Simulation summary

Compound & Space group & System & Functional & Remark & Result \\
\hline
bare GaAs(110) & - & band of the Hf-Cl stretch of Cl bonded to Hf (the higher in wavenumber of 2 such; one mode per cell) at the reacting site after the step HfCl4 → HfCl3* + Cl*, lateral cell size 1.4 nm² & r2SCAN+rVV10 & the product may have lower forms & harmonic frequency ω 409 1/cm \\
amorphous SiO2 slab bearing 4.1 OH per square nanometer of surface & - & band of the bend of OH bonded to Si (mixed with the motion of the slab's own bonds; Si-O stretch of OH bonded to Si; the 2nd highest in wavenumber of 3 such; one mode per cell) at the reacting site after the step O-H* + SiMe3Cl → O-SiMe3* + HCl, lateral cell size 1.5 nm² & rev-vdW-DF2 & such values missed their lab check in r2SCAN+rVV10; one small patch, and a learned potential made the glass; the product may have lower forms & harmonic frequency ω 1041 1/cm \\
disilicon dinitride oxide & Cmc2_1 & complex of phosphorus at the silicon position and a hydrogen interstitial defect, charge 0, C1 symmetry, local vibrational mode: the highest of 4, mainly a stretch of P-H & HSE06 at r2SCAN's lattice & - & harmonic frequency ω 2358 1/cm \\
monoclinic hafnium(IV) oxide & P2_1/c & complex of magnesium at the hafnium position and silicon at the hafnium position, charge -2, C1 symmetry, local vibrational mode: the 2nd highest of 2, mainly a stretch of O-Si & DFT-r2SCAN & its lab check passed, but had no case like this; may lie within the host's longitudinal optical band & harmonic frequency ω 866 1/cm; harmonic vibrational frequency with silicon-30 substituted for the defect's silicon-28 atom 861 1/cm; ¹⁸O-labelled mode wavenumber in the harmonic approximation (label replacing one ¹⁶O at 1.65 Å from the Si of the defect) 840 1/cm \\
elemental silicon-I & - & complex of a substitutional aluminum impurity and a carbon interstitial defect, charge 0, C2v symmetry, local vibrational mode: the 3rd highest of 3 & HSE06 at r2SCAN's lattice & - & ω_harm (64-site cell, 1 k-point) 539 1/cm \\
gaseous ReO2⁺ & - & triplet, cation of: rhenium dioxide & ωB97X-D3(BJ) & a ground state's spin is unsure & vibrational wavenumber in the harmonic approximation (mode 1 out of 3, lowest first) 355 1/cm; vibrational wavenumber in the harmonic approximation (mode 2 out of 3, lowest first) 1055 1/cm; vibrational wavenumber in the harmonic approximation (mode 3 out of 3, lowest first) 1147 1/cm \\
(110)-oriented germanium with hydrogen surface termination outside the reaction site & - & band of the Ge-H stretch of GeH bonded to three Ge (2 modes per cell) at the reacting site after the step SiH4(g) → SiH3* + H* (at two bonded surface atoms (bare Ge and bare Ge)), lateral cell size 1.4 nm² & r2SCAN+rVV10 & the product may have lower forms & intensity-weighted average harmonic wavenumber 2043 1/cm; anharmonic wavenumber estimated from a Morse potential 1962 1/cm; ν̃_harm with H replaced by ²H 1455 1/cm \\
hexagonal gallium mononitride & - & complex of iron at the gallium position and phosphorus at the nitrogen position, charge +1, C3v symmetry, local vibrational mode: the highest of 2, mainly a stretch of Fe-P, in a phonon gap & RPBE at r2SCAN's lattice & its lab check passed, but had no case like this & harmonic frequency ω 440 1/cm \\
gaseous ZrOI2⁻ & - & doublet, anion of: diiodooxozirconium & ωB97X-D3(BJ) & - & vibrational wavenumber in the harmonic approximation (mode 1 out of 6, lowest first) 47 1/cm; vibrational wavenumber in the harmonic approximation (mode 2 out of 6, lowest first) 48 1/cm; vibrational wavenumber in the harmonic approximation (mode 3 out of 6, lowest first) 144 1/cm; vibrational wavenumber in the harmonic approximation (mode 4 out of 6, lowest first) 157 1/cm; vibrational wavenumber in the harmonic approximation (mode 5 out of 6, lowest first) 260 1/cm; vibrational wavenumber in the harmonic approximation (mode 6 out of 6, lowest first) 933 1/cm \\
clean Mo(110) surface & - & band of the symmetric Mo-N stretch of NH2 bonded to two Mo (mixed with the skeletal bend at Mo bonded to 10 Mo and N; one mode per cell) at the reacting site after the step NH3 → NH2* + H* (NH3 dissociates at a bond to H), lateral cell size 1.1 nm² & r2SCAN+rVV10 & such values missed their lab check in r2SCAN+rVV10; the product may have lower forms & harmonic frequency ω 522 1/cm; ν̃_harm with H replaced by ²H 494 1/cm \\
diamond (carbon) & - & complex of the vacancy and a hydrogen interstitial defect, charge -1, C3v symmetry, local vibrational mode: the 2nd highest of 2, a bend or wag of H across its bond to C, 2-fold degenerate & PBEsol at r2SCAN's lattice & - & harmonic frequency ω 1332 1/cm \\
H-terminated Si0.5Ge0.5(100)-(2×1) (one H per dimer atom) & - & band of the Si-H stretch of SiH bonded to two Ge and Si (one mode per cell) at the reacting site after the step Si-H* + Hf(NMe2)4 → Si-Hf(NMe2)3* + HNMe2, lateral cell size 1.2 nm² & DFT-PBEsol & one random arrangement of the alloy; the product may have lower forms & harmonic frequency ω 2072 1/cm \\
clean (0001) face of α-phase Al2O3 & - & band of the C-H stretch of CH3 bonded to N (the highest in wavenumber of 3 such; one mode per cell) at the reacting site after the step SiMe3(NMe2) → SiMe3* + NMe2*, lateral cell size 1.4 nm² & rev-vdW-DF2 & such values missed their lab check in r2SCAN+rVV10; the product may have lower forms & harmonic frequency ω 2973 1/cm \\
gaseous ScO(OH)⁻ & - & doublet, anion of: hydroxooxoscandium & ωB97X-D3(BJ) & - & vibrational wavenumber in the harmonic approximation (mode 1 out of 6, lowest first) 176 1/cm; vibrational wavenumber in the harmonic approximation (mode 2 out of 6, lowest first) 395 1/cm; vibrational wavenumber in the harmonic approximation (mode 3 out of 6, lowest first) 410 1/cm; vibrational wavenumber in the harmonic approximation (mode 4 out of 6, lowest first) 575 1/cm; vibrational wavenumber in the harmonic approximation (mode 5 out of 6, lowest first) 908 1/cm; vibrational wavenumber in the harmonic approximation (mode 6 out of 6, lowest first) 3950 1/cm \\
(0001) surface of β-Si3N4 bearing 6.0 NH2 and 6.0 NH per square nanometer & - & band of the antisymmetric N-H stretch of weakly hydrogen-bonded NH2 bonded to Si (7 modes per cell) at the reacting site before the step N-H* + MoF6 → N-MoF5* + HF, lateral cell size 1.5 nm² & r2SCAN+rVV10 & such values missed their lab check in r2SCAN+rVV10 & intensity-weighted average harmonic wavenumber 3600 1/cm; ν̃_harm with H replaced by ²H 2654 1/cm \\
gaseous ZrHF2 & - & name: difluorohydridozirconium & ωB97X-D3(BJ) & - & vibrational wavenumber in the harmonic approximation (mode 2 out of 6, lowest first) 157 1/cm; vibrational wavenumber in the harmonic approximation (mode 3 out of 6, lowest first) 512 1/cm; vibrational wavenumber in the harmonic approximation (mode 4 out of 6, lowest first) 648 1/cm; vibrational wavenumber in the harmonic approximation (mode 5 out of 6, lowest first) 689 1/cm; vibrational wavenumber in the harmonic approximation (mode 6 out of 6, lowest first) 1656 1/cm \\
wurtzite zinc monoxide & P6_3mc & complex of aluminum at the zinc position and nitrogen at the oxygen position, charge 0, Cs symmetry, local vibrational mode: the 8th highest of 9, in a phonon gap & DFT-r2SCAN & its lab check passed, but had no case like this & harmonic frequency ω 317 1/cm \\
cubic Y2O3 & Ia-3 & Al on Y's site next to interstitial H, charge +1, C1 symmetry, local vibrational mode: the highest of 6, mainly a stretch of O-H & HSE06 at r2SCAN's lattice & the structure may be metastable in r2SCAN; rough, as the stretch pulls hard on its neighbours & harmonic frequency ω 3408 1/cm \\
gaseous AuBr3 & - & name: gold tribromide & ωB97X-D3(BJ) & - & vibrational wavenumber in the harmonic approximation (mode 1 out of 6, lowest first) 39 1/cm; vibrational wavenumber in the harmonic approximation (mode 2 out of 6, lowest first) 82 1/cm; vibrational wavenumber in the harmonic approximation (mode 3 out of 6, lowest first) 83 1/cm; vibrational wavenumber in the harmonic approximation (mode 4 out of 6, lowest first) 241 1/cm; vibrational wavenumber in the harmonic approximation (mode 5 out of 6, lowest first) 281 1/cm; vibrational wavenumber in the harmonic approximation (mode 6 out of 6, lowest first) 296 1/cm \\
ordered Hf0.5Zr0.5O2 & Pc & complex of an oxygen monovacancy and a hydrogen interstitial defect, polar orthorhombic phase, Hf and Zr in alternate (001) planes, charge +1, at a 3-fold site of O, C1 symmetry, local vibrational mode: the 2nd highest of 3 & RPBE at r2SCAN's lattice & the H fills the vacancy; the structure may be metastable in r2SCAN & harmonic frequency ω 966 1/cm \\
gaseous SnClI2 & - & name: chlorodiiodotin & ωB97X-D3(BJ) & - & vibrational wavenumber in the harmonic approximation (mode 1 out of 6, lowest first) 53 1/cm; vibrational wavenumber in the harmonic approximation (mode 2 out of 6, lowest first) 81 1/cm; vibrational wavenumber in the harmonic approximation (mode 3 out of 6, lowest first) 90 1/cm; vibrational wavenumber in the harmonic approximation (mode 4 out of 6, lowest first) 200 1/cm; vibrational wavenumber in the harmonic approximation (mode 5 out of 6, lowest first) 237 1/cm; vibrational wavenumber in the harmonic approximation (mode 6 out of 6, lowest first) 373 1/cm \\
gaseous IrHF2⁻ & - & doublet, anion of: difluorohydridoiridium & ωB97X-D3(BJ) & - & vibrational wavenumber in the harmonic approximation (mode 1 out of 6, lowest first) 163 1/cm; vibrational wavenumber in the harmonic approximation (mode 2 out of 6, lowest first) 206 1/cm; vibrational wavenumber in the harmonic approximation (mode 3 out of 6, lowest first) 402 1/cm; vibrational wavenumber in the harmonic approximation (mode 4 out of 6, lowest first) 528 1/cm; vibrational wavenumber in the harmonic approximation (mode 5 out of 6, lowest first) 549 1/cm; vibrational wavenumber in the harmonic approximation (mode 6 out of 6, lowest first) 2392 1/cm \\
baddeleyite (zirconium(IV) oxide) & - & hydrogen interstitial defect, charge +1, C1 symmetry, local vibrational mode: the 2nd highest of 2, a bend or wag of H across its bond to O & DFT-r2SCAN & - & harmonic frequency ω 931 1/cm; ¹⁸O-labelled mode wavenumber in the harmonic approximation (label replacing one ¹⁶O at 0.98 Å from the H of the defect) 928 1/cm \\
H-terminated 4H-SiC(11-20) (apart from the reaction site) & - & band of the Si-H stretch of SiH bonded to three C (the lower in wavenumber of 2 such; one mode per cell) at the reacting site before the step SiH4(g) → SiH3* + H* (at two bonded surface atoms (bare Si and bare C)), lateral cell size 1.1 nm² & DFT-PBEsol & - & harmonic frequency ω 2067 1/cm \\